DFT results

At the HSE06 level, the point defect Fe_i in monoclinic HfO2 (net spin 3 μB at charge +1 and 2 μB at charge 0) (remark: a lower electronic state was found; one vibration describes it poorly; such values missed their lab check) shows a S (q = +1, from the q = 0 geometry) of 61, a ħω_eff, charge state q = +1, along the +1/0 configuration coordinate of 15 meV, a S (q = 0, from the q = +1 geometry) of 55 and a ħω_eff, charge state q = 0, along the +1/0 configuration coordinate of 17 meV. At the r2SCAN level, N on O's site in monoclinic ZrO2 (P21/c) (on the O site with 3 Zr neighbours at a mean 2.09 Å, net spin 0 μB at charge +3 and 1 μB at charge +2, in a metastable form at charge +2) (remark: one charge is never the lowest (negative U); the spin is unsure; a lower electronic state was found; one vibration describes it poorly; such values missed their lab check) shows a S (q = +3, from the q = +2 geometry) of 21, a ħω_eff, charge state q = +3, along the +3/+2 configuration coordinate of 65 meV and a ħω_eff, charge state q = +2, along the +3/+2 configuration coordinate of 34 meV. According to DD-r²SCAN, the point defect B_Be in wurtzite BeO (P63mc) (net spin 1 μB at charge -2 and 0 μB at charge -3, in a metastable form at charge -2) (remark: one charge is never the lowest (negative U); one vibration describes it poorly; such values missed their lab check) has a S (q = -2, from the q = -3 geometry) of 36, a ħω_eff, charge state q = -2, along the -2/-3 configuration coordinate of 67 meV, a S (q = -3, from the q = -2 geometry) of 34, a ħω_eff, charge state q = -3, along the -2/-3 configuration coordinate of 72 meV and a PL band width W(0 K) for hole capture by the -3 state of 0.74 eV. According to DD-r²SCAN, the point defect V_B in h-BN (P63/mmc) (net spin 1 μB at charge -2 and 0 μB at charge -3, in a metastable form at charge -2) (remark: an unsure charge correction; one vibration describes it poorly; such values missed their lab check) has a S (q = -2, from the q = -3 geometry) of 47, a ħω_eff, charge state q = -2, along the -2/-3 configuration coordinate of 32 meV, a S (q = -3, from the q = -2 geometry) of 8.0, a ħω_eff, charge state q = -3, along the -2/-3 configuration coordinate of 72 meV and an emission bandwidth at 0 K for electron capture by a center of charge -2 of 0.37 eV. According to DD-r²SCAN, the Hf_Si–F_O center in alpha-quartz SiO2 (net spin 0 μB at charge +1 and 1 μB at charge 0, in a metastable form at charge +1) (remark: it has rearranged away from the named sites; one charge is never the lowest (negative U); one vibration describes it poorly; such values missed their lab check) has a S (q = +1, from the q = 0 geometry) of 120, a ħω_eff, charge state q = +1, along the +1/0 configuration coordinate of 34 meV, a S (q = 0, from the q = +1 geometry) of 68, a ħω_eff, charge state q = 0, along the +1/0 configuration coordinate of 30 meV and a PL band width W(0 K) for hole capture by the 0 state of 0.75 eV. At the HSE06 level, Au on Si's site next to interstitial Si in diamond cubic Si (Fd-3m) (net spin 1 μB at charge 0 and 0 μB at charge -1, in a metastable form at charge 0) (remark: it has rearranged away from the named sites; one charge is never the lowest (negative U); one vibration describes it poorly; such values missed their lab check) shows a S (q = 0, from the q = -1 geometry) of 49, a ħω_eff, charge state q = 0, along the 0/-1 configuration coordinate of 7 meV, a S (q = -1, from the q = 0 geometry) of 35, a ħω_eff, charge state q = -1, along the 0/-1 configuration coordinate of 10 meV and an emission bandwidth at 0 K for electron capture by a center of charge 0 of 0.07 eV. At the DD-r²SCAN level, the point defect F_O in hexagonal GeO2 (net spin 0 μB at charge +1 and 1 μB at charge 0) (remark: one charge is never the lowest (negative U); one vibration describes it poorly; from an extrapolated curve; such values missed their lab check) shows a S (q = 0, from the q = +1 geometry) of 96. At the DD-r²SCAN level, the V_O–Ga_Hf center in hafnium zirconium oxide HfZrO4 (Pc) (on the O site with 2 Hf + 1 Zr neighbours at a mean 2.11 Å, net spin 1 μB at charge 0 and 0 μB at charge -1) (remark: one charge is never the lowest (negative U); one vibration describes it poorly; such values missed their lab check) shows a S (q = 0, from the q = -1 geometry) of 68, a ħω_eff, charge state q = 0, along the 0/-1 configuration coordinate of 23 meV, a S (q = -1, from the q = 0 geometry) of 75, a ħω_eff, charge state q = -1, along the 0/-1 configuration coordinate of 19 meV and an emission bandwidth at 0 K for electron capture by a center of charge 0 of 0.44 eV. According to DD-r²SCAN, the O_i–Ga_Zn center in monoclinic indium gallium zinc oxide InGaZnO4 (P2/m) (with its cations ordered, net spin 0 μB at charge +1 and 1 μB at charge 0, in a metastable form at charge +1) (remark: a lower electronic state was found; one charge is never the lowest (negative U); the pair isn't bound at some charges; one vibration describes it poorly; such values missed their lab check) has a S (q = +1, from the q = 0 geometry) of 82, a ħω_eff, charge state q = +1, along the +1/0 configuration coordinate of 34 meV and a ħω_eff, charge state q = 0, along the +1/0 configuration coordinate of 33 meV. According to HSE06, the V_As–C_As center in ZB GaAs (net spin 1 μB at charge +1 and 0 μB at charge 0) (remark: one charge is never the lowest (negative U); one vibration describes it poorly; from an extrapolated curve; such values missed their lab check) has a S (q = +1, from the q = 0 geometry) of 78. According to HSE06, the V_O–C_O center in β-Ga2O3 (on the O site with 3 Ga neighbours at a mean 1.91 Å and the O site with 4 Ga neighbours at a mean 2.01 Å, net spin 0 μB at charge 0 and 1 μB at charge -1) (remark: one charge is never the lowest (negative U); one vibration describes it poorly; from an extrapolated curve; such values missed their lab check) has a S (q = -1, from the q = 0 geometry) of 120. At the HSE06 level, the F_C–C_Si center in 4H-SiC (P63mc) (on the hexagonal site of Si and the quasi-cubic site of C, net spin 1 μB at charge +2 and 0 μB at charge +1) (remark: may be a broken-symmetry spin state; one vibration describes it poorly; such values missed their lab check) shows a S (q = +2, from the q = +1 geometry) of 15, a ħω_eff, charge state q = +2, along the +2/+1 configuration coordinate of 30 meV, a S (q = +1, from the q = +2 geometry) of 8.1, a ħω_eff, charge state q = +1, along the +2/+1 configuration coordinate of 38 meV and a PL band width W(0 K) for hole capture by the +1 state of 0.30 eV. According to DD-r²SCAN, the V_O–In_Zn center in wurtzite ZnO (net spin 0 μB at charge +3 and 1 μB at charge +2, in a metastable form at charge +2) (remark: one charge is never the lowest (negative U); the pair isn't bound at some charges; one vibration describes it poorly; from an extrapolated curve; such values missed their lab check) has a S (q = +2, from the q = +3 geometry) of 79. At the HISS level, the Ge_Si–C_Si center in beta-Si3N4 (net spin 1 μB at charge +1 and 0 μB at charge 0, in a metastable form at charge 0) (remark: one vibration describes it poorly; from an extrapolated curve; such values missed their lab check) shows a S (q = +1, from the q = 0 geometry) of 36. According to HISS, the point defect V_Al in rhombohedral perovskite LaAlO3 (net spin 0 μB at charge -1 and 1 μB at charge -2) (remark: one charge is never the lowest (negative U); one vibration describes it poorly; from an extrapolated curve; such values missed their lab check) has a S (q = -1, from the q = -2 geometry) of 32 and a S (q = -2, from the q = -1 geometry) of 130. At the HSE06 level, the Ge_Ga–F_N center in wurtzite GaN (net spin 0 μB at charge +3 and 1 μB at charge +2) (remark: one charge is never the lowest (negative U); the pair isn't bound at some charges; one vibration describes it poorly; from an extrapolated curve; such values missed their lab check) shows a S (q = +2, from the q = +3 geometry) of 49. At the HSE06 level, the point defect O_N in orthorhombic Si2N2O (Cmc21) (net spin 0 μB at charge +1 and 1 μB at charge 0) (remark: one charge is never the lowest (negative U); one vibration describes it poorly; such values missed their lab check) shows a S (q = +1, from the q = 0 geometry) of 48, a ħω_eff, charge state q = +1, along the +1/0 configuration coordinate of 59 meV, a ħω_eff, charge state q = 0, along the +1/0 configuration coordinate of 45 meV and a PL band width W(0 K) for hole capture by the 0 state of 0.62 eV. According to HISS, As on O's site in bixbyite In2O3 (Ia-3) (net spin 0 μB at charge +5 and 1 μB at charge +4, in a metastable form at charge +5) (remark: it has rearranged away from the named sites; one charge is never the lowest (negative U); an unsure charge correction; one vibration describes it poorly; from an extrapolated curve; such values missed their lab check) has a S (q = +4, from the q = +5 geometry) of 95.